Computed values

## amorphous phase of InGaZnO$_{4}$ (3 K/ps quench), Zn atom (bonded to 4 O; 3.94 Å from the defect) at an O vacancy holding one H (charge -1; as H on metal; the missing O was bonded to 1 Ga and 3 Zn; nearest metals Zn at 2.0 Å, Ga at 2.0 Å, In at 2.1 Å, Zn at 2.8 Å and Ga at 2.9 Å)
r²SCAN results
remark: not checked against measurements; a learned potential made the glass; metals trap two of the electrons, and in HSE06 such forms are almost never as stable as charge +1; without the cell's charged background, about 0.2 eV higher per unit of positive charge; with the core hole its sign may differ
Zn 1s XPS binding energy shift (initial-state approximation) referenced to the mean of all Zn sites in the defect-free film: -0.02 eV
initial-state Zn 1s core-level shift (CLS) from the same atom's binding energy in the pristine structure: -0.04 eV